First-principles data

Q: What does r2SCAN+rVV10 give for C1 Ge9 (#160) (+1.6% uniaxial strain along [0001])?
A: The density of states within about 0.2 eV of the Fermi energy is 0.064 states/eV per atom, the total energy per atom referenced to zero strain is 2.891 meV atom⁻¹ and the stress along the uniaxial loading direction (positive for tension) is 2.790 GPa.

Task: estimate the PET-OMat-S (machine-learned potential) result for Ga2 Ir1 La1 Ru1 (#119).
Answer: arithmetic mean of the Voigt and Reuss shear moduli 43.13 GPa, E_Hill 114.9 GPa, second-order elastic constant C11 179.0 GPa, second-order elastic constant C12 92.33 GPa, second-order elastic constant C13 81.56 GPa and second-order elastic constant C33 159.2 GPa